DFT results

formula & space group & functional & result \\
\hline
PdY4PS2 & P2/m, no. 10 & r2SCAN & ε″ (interband, 3 eV) 7.0; ε″ (interband, 5 eV) 7.1 \\
InRh4Ca2Ge3 & P-4m2, no. 115 & r2SCAN & ε″ (interband, 0.5 eV) 85; ε″ (interband, 0.75 eV) 51; ε″ (interband, 1 eV) 35; ε″ (interband, 1.25 eV) 30; ε″ (interband, 1.5 eV) 22; ε″ (interband, 2 eV) 16 \\
GaY8Ge5 & I-4, no. 82 & r2SCAN & ε″ (interband, 0.5 eV) 9.6; ε″ (interband, 0.75 eV) 25; ε″ (interband, 1 eV) 28; ε″ (interband, 1.25 eV) 25; ε″ (interband, 1.5 eV) 23; ε″ (interband, 2 eV) 15 \\
PdIrNi2 & R-3m, no. 166 & r2SCAN & ε″ (interband, 3 eV) 13; ε″ (interband, 5 eV) 5.4 \\
ZnPtSi & Pnma, no. 62 & r2SCAN & ε″ (interband, 0.5 eV) 54; ε″ (interband, 0.75 eV) 52; ε″ (interband, 1 eV) 40; ε″ (interband, 1.25 eV) 30; ε″ (interband, 1.5 eV) 31; ε″ (interband, 2 eV) 16 \\
Pt2PdSr2 & C2/c, no. 15 & r2SCAN & ε″ (interband, 3 eV) 9.8; ε″ (interband, 5 eV) 6.3 \\
RhNi2Mg6 & Immm, no. 71 & r2SCAN & ε″ (interband, 0.5 eV) 103; ε″ (interband, 0.75 eV) 44; ε″ (interband, 1 eV) 30; ε″ (interband, 1.25 eV) 23; ε″ (interband, 1.5 eV) 22; ε″ (interband, 2 eV) 16 \\
Pd2Ca3P3 & Cmcm, no. 63 & r2SCAN & ε″ (interband, 0.5 eV) 10; ε″ (interband, 0.75 eV) 3.5; ε″ (interband, 1 eV) 3.2; ε″ (interband, 1.25 eV) 5.1; ε″ (interband, 1.5 eV) 9.4; ε″ (interband, 2 eV) 8.7 \\
GaNbCo2 & Fm-3m, no. 225 & r2SCAN & ε″ (interband, 3 eV) 34; ε″ (interband, 5 eV) 10 \\
Pd2Y2Ge & C2/c, no. 15 & r2SCAN & ε″ (interband, 0.5 eV) 41; ε″ (interband, 0.75 eV) 43; ε″ (interband, 1 eV) 34; ε″ (interband, 1.25 eV) 34; ε″ (interband, 1.5 eV) 27; ε″ (interband, 2 eV) 18 \\
Al2Ni2Sc & P4/nmm, no. 129 & r2SCAN & ε″ (interband, 0.5 eV) 100; ε″ (interband, 0.75 eV) 68; ε″ (interband, 1 eV) 38; ε″ (interband, 1.25 eV) 20; ε″ (interband, 1.5 eV) 15; ε″ (interband, 2 eV) 13 \\
In12Bi3Sb & P4/mmm & r²SCAN+rVV10 & ε″ (interband, 0.5 eV) 132; ε″ (interband, 0.75 eV) 99; ε″ (interband, 1 eV) 65; ε″ (interband, 1.25 eV) 48; ε″ (interband, 1.5 eV) 36; ε″ (interband, 2 eV) 19 \\
VMo4Rh5 & Pmmm & r2SCAN & ε″ (interband, 3 eV) 27; ε″ (interband, 5 eV) 10 \\
Zn6RhMn & P-6m2, no. 187 & r2SCAN & ε″ (interband, 3 eV) 20; ε″ (interband, 5 eV) 9.6 \\
InPd2Mg3La3 & P-62m, no. 189 & r2SCAN & ε″ (interband, 0.5 eV) 75; ε″ (interband, 0.75 eV) 51; ε″ (interband, 1 eV) 43; ε″ (interband, 1.25 eV) 34; ε″ (interband, 1.5 eV) 26; ε″ (interband, 2 eV) 20 \\
MgZr2Rh & P4mm & r2SCAN & ε″ (interband, 3 eV) 16; ε″ (interband, 5 eV) 7.6 \\